DFT results

strontium gallium tantalum oxide Sr2GaTaO6 in I4/m, F_O defect, lattice site 8h, frac. coords 0.22 0.28 0, in the growth limit where the defect forms most readily | r2SCAN with HSE06 band edges (remark: further charges may be stable) | formation energy with Fermi level at valence band top (charge +1): -2.54 eV | formation energy with Fermi level at valence band top (charge 0): 2.12 eV | formation energy with Fermi level at valence band top (charge -1): 8.23 eV | formation energy with Fermi level at valence band top (charge -2): 13.45 eV | formation energy with Fermi level at valence band top (charge -3): 19.11 eV
1T-SnSeS, F_S defect | r2SCAN+rVV10 with HSE06 band edges (remark: further charges may be stable) | unpaired electrons (charge +1): 0.00 | unpaired electrons (charge 0): 1
SrAs2O6 in P-31m, N on O's site | r2SCAN with HSE06 band edges | unpaired electrons (charge +1): 2 | unpaired electrons (charge 0): 1 | unpaired electrons (charge -1): 0.00
rutile GeO2 in P4_2/mnm, interstitial F (F_i) diffusion, q=+1 | HSE06 hybrid DFT | migration barrier (along [1 -1 0]): 1.88 eV